Calculated properties

According to r2SCAN molecular dynamics, the recoil ejection of CuCl from the surface of initially bare Cu(111), then modified (added Cl: 1.5 per nm²) (kick along the outward normal to the group CuCl as a whole with ligands that it shared with its neighbours, which has 9 Cu-Cu and 2 Cl-Cu bonds to the surface and whose Cu lies 1.84 Å below the highest atom, 0.66 nm² cell at 0 K, one trajectory after a recoil of 4.85 eV) has a force pulling the CuCl back (at 199.4 fs) of 0.51 eV/Å.